In4GaAl3P8 (P1), Si dopant on a P site (Si_P) | the study of a defect (r²SCAN+rVV10, along one configuration coordinate) | room-temperature spectral width of the acceptor emission 0.21 eV | defect Huang-Rhys factor S 3.7
Li2Mg2Hg3Al2S9 (Cm), P dopant on a S site (P_S) | the study of a defect (r²SCAN+rVV10, along one configuration coordinate) | room-temperature spectral width of the acceptor emission 0.35 eV | defect Huang-Rhys factor S 11.8